r2SCAN meta-GGA run on amorphous InGaZnO4, In atom (neighbours O at 2.07, 2.12, 2.13, 2.14 and 2.36 Å; nearest metal Zn at 3.20 Å; 2.57 Å from the defect) at an O vacancy (charge +2; the missing O was bonded to 1 In, 1 Ga and 1 Zn; nearest metals Zn at 2.3 Å, In at 2.6 Å, Ga at 2.7 Å, Zn at 3.2 Å and In at 3.4 Å) (remark: not checked against measurements; a learned potential made the glass; without the cell's charged background, about 0.2 eV higher per unit of positive charge; with the core hole its sign may differ) finished: initial-state indium 1s core-electron binding energy minus its mean value in the film without defects = 0.23 eV, ΔEB(In 1s, initial state) with respect to the same site in the defect-free cell = 0.57 eV
r2SCAN meta-GGA run on indium gallium oxide (amorphous, 1 In per 1 Ga), In atom (bonded to 5 O; to 6 O without the defect; 2.21 Å from the defect) at an O vacancy (charge 0; the missing O was bonded to 3 In and 1 Ga; nearest metals Ga at 1.8 Å, In at 1.8 Å, In at 2.2 Å, In at 2.5 Å and Ga at 3.3 Å) (remark: not checked against measurements; a learned potential made the glass; with the core hole its sign may differ) finished: initial-state indium 1s core-electron binding energy minus its mean value in the film without defects = 0.59 eV, ΔEB(In 1s, initial state) with respect to the same site in the defect-free cell = 0.41 eV
r2SCAN meta-GGA run on In-Ga-Zn oxide (amorphous, 4:1:1 metal atomic ratio), In atom (bonded to 6 O; 2.60 Å from the defect) at interstitial H (charge +1; as a hydroxyl; nearest metals In at 2.6 Å, Zn at 2.6 Å, In at 2.7 Å, In at 2.8 Å and Ga at 3.2 Å) (remark: not checked against measurements; a learned potential made the glass; without the cell's charged background, about 0.2 eV higher per unit of positive charge; with the core hole its sign may differ) finished: initial-state indium 1s core-electron binding energy minus its mean value in the film without defects = 0.19 eV, ΔEB(In 1s, initial state) with respect to the same site in the defect-free cell = 0.31 eV
r2SCAN meta-GGA run on In-Ga-Zn oxide (amorphous, 3:1:1 metal atomic ratio), In atom (bonded to 6 O; 2.54 Å from the defect) at interstitial H (charge +1; as a hydroxyl; nearest metals In at 2.5 Å, In at 2.8 Å, In at 2.9 Å, In at 3.1 Å and In at 3.1 Å) (remark: not checked against measurements; a learned potential made the glass; without the cell's charged background, about 0.2 eV higher per unit of positive charge; with the core hole its sign may differ) finished: initial-state indium 1s core-electron binding energy minus its mean value in the film without defects = 0.52 eV, ΔEB(In 1s, initial state) with respect to the same site in the defect-free cell = 0.44 eV
r2SCAN meta-GGA run on amorphous In-Zn oxide (In:Zn = 1:1), In atom (bonded to 5 O; 3.92 Å from the defect) at an O vacancy holding one H (charge -1; as H on metal; the missing O was bonded to 2 In and 1 Zn; nearest metals In at 1.6 Å, In at 1.8 Å, Zn at 2.3 Å, In at 3.2 Å and In at 3.3 Å) (remark: not checked against measurements; a learned potential made the glass; the structure isn't a minimum in HSE06; it may ionize in a larger cell; metals trap two of the electrons, and in HSE06 such forms are almost never as stable as charge +1; without the cell's charged background, about 0.2 eV higher per unit of positive charge; with the core hole its sign may differ) finished: initial-state indium 1s core-electron binding energy minus its mean value in the film without defects = -0.20 eV, ΔEB(In 1s, initial state) with respect to the same site in the defect-free cell = 0.04 eV
r2SCAN meta-GGA run on In-Ga-Zn oxide (amorphous, 4:2:3 metal atomic ratio), In atom (bonded to 5 O; 2.69 Å from the defect) at interstitial H (charge -1; as a hydroxyl; nearest metals Zn at 2.3 Å, Zn at 2.3 Å, Zn at 2.5 Å, In at 2.7 Å and In at 3.1 Å) (remark: not checked against measurements; a learned potential made the glass; it may ionize in a larger cell; metals trap two of the electrons, and in HSE06 such forms are almost never as stable as charge +1; without the cell's charged background, about 0.2 eV higher per unit of positive charge; with the core hole its sign may differ) finished: initial-state indium 1s core-electron binding energy minus its mean value in the film without defects = 0.15 eV, ΔEB(In 1s, initial state) with respect to the same site in the defect-free cell = 0.19 eV
r2SCAN meta-GGA run on indium zinc oxide (amorphous, 2 In per 1 Zn), In atom (with a share of the trapped electrons; neighbours O at 2.14, 2.23 and 2.45 Å; H at 1.97 Å; nearest metal In at 3.24 Å; 1.52 Å from the defect) at an O vacancy holding one H (charge -1; as H on metal; the missing O was bonded to 3 In; nearest metals In at 1.5 Å, In at 2.1 Å, In at 2.4 Å, Zn at 2.4 Å and In at 3.6 Å) (remark: not checked against measurements; a learned potential made the glass; it may ionize in a larger cell; metals trap two of the electrons, and in HSE06 such forms are almost never as stable as charge +1; includes a lasting rearrangement of the glass; without the cell's charged background, about 0.2 eV higher per unit of positive charge; with the core hole its sign may differ) finished: initial-state indium 1s core-electron binding energy minus its mean value in the film without defects = 0.50 eV, ΔEB(In 1s, initial state) with respect to the same site in the defect-free cell = 0.25 eV
r2SCAN meta-GGA run on In-Ga-Zn oxide (amorphous, 5:1:3 metal atomic ratio), In atom (bonded to 5 O and 1 H; to 6 O without the defect; 2.06 Å from the defect) at an O vacancy holding one H (charge +1; as H on metal; the missing O was bonded to 2 In and 1 Zn; nearest metals In at 2.1 Å, In at 2.1 Å, Zn at 2.2 Å, In at 3.2 Å and Zn at 3.2 Å) (remark: not checked against measurements; a learned potential made the glass; without the cell's charged background, about 0.2 eV higher per unit of positive charge; with the core hole its sign may differ) finished: initial-state indium 1s core-electron binding energy minus its mean value in the film without defects = 0.24 eV, ΔEB(In 1s, initial state) with respect to the same site in the defect-free cell = 0.49 eV
r2SCAN meta-GGA run on In-Ga-Zn oxide (amorphous, 10:1:1 metal atomic ratio), In atom (neighbours O at 2.08, 2.12, 2.18 and 2.31 Å; H at 1.80 Å; nearest metal In at 3.17 Å; 1.8 Å from the defect) at an O vacancy holding one H (charge -1; as H on metal; the missing O was bonded to 4 In; nearest metals In at 2.2 Å, In at 2.4 Å, In at 2.5 Å, In at 2.6 Å and In at 2.6 Å) (remark: not checked against measurements; a learned potential made the glass; it may ionize in a larger cell; metals trap two of the electrons, and in HSE06 such forms are almost never as stable as charge +1; without the cell's charged background, about 0.2 eV higher per unit of positive charge; with the core hole its sign may differ) finished: initial-state indium 1s core-electron binding energy minus its mean value in the film without defects = 0.41 eV, ΔEB(In 1s, initial state) with respect to the same site in the defect-free cell = 0.22 eV
r2SCAN meta-GGA run on amorphous In-Ga-Zn oxide (In:Ga:Zn = 3:2:1), In atom (bonded to 5 O; 3.39 Å from the defect) at an O vacancy holding one H (charge +1; as H on metal; the missing O was bonded to 2 In and 2 Ga; nearest metals Ga at 2.1 Å, In at 2.2 Å, In at 2.2 Å, Ga at 2.4 Å and In at 3.5 Å) (remark: not checked against measurements; a learned potential made the glass; without the cell's charged background, about 0.2 eV higher per unit of positive charge; with the core hole its sign may differ) finished: initial-state indium 1s core-electron binding energy minus its mean value in the film without defects = -0.09 eV, ΔEB(In 1s, initial state) with respect to the same site in the defect-free cell = 0.15 eV
r2SCAN meta-GGA run on amorphous In-Ga-Zn oxide (In:Ga:Zn = 2:1:1), In atom (with a share of the trapped electrons; neighbours O at 2.16, 2.21, 2.22 and 2.34 Å; nearest metal In at 2.83 Å; 3.59 Å from the defect) at interstitial H (charge -1; as a hydroxyl; nearest metals Zn at 2.3 Å, In at 2.6 Å, In at 2.7 Å, In at 3.0 Å and In at 3.0 Å) (remark: not checked against measurements; a learned potential made the glass; it may ionize in a larger cell; metals trap two of the electrons, and in HSE06 such forms are almost never as stable as charge +1; without the cell's charged background, about 0.2 eV higher per unit of positive charge; with the core hole its sign may differ) finished: initial-state indium 1s core-electron binding energy minus its mean value in the film without defects = 0.03 eV, ΔEB(In 1s, initial state) with respect to the same site in the defect-free cell = -0.27 eV
r2SCAN meta-GGA run on indium gallium oxide (amorphous, 2 In per 1 Ga), In atom (bonded to 6 O; to 7 O without the defect; 2.67 Å from the defect) at interstitial H (charge +1; as a hydroxyl; nearest metals Ga at 2.3 Å, Ga at 2.5 Å, In at 2.7 Å, In at 3.1 Å and In at 3.3 Å) (remark: not checked against measurements; a learned potential made the glass; includes a lasting rearrangement of the glass; without the cell's charged background, about 0.2 eV higher per unit of positive charge; with the core hole its sign may differ) finished: initial-state indium 1s core-electron binding energy minus its mean value in the film without defects = -0.09 eV, ΔEB(In 1s, initial state) with respect to the same site in the defect-free cell = -0.10 eV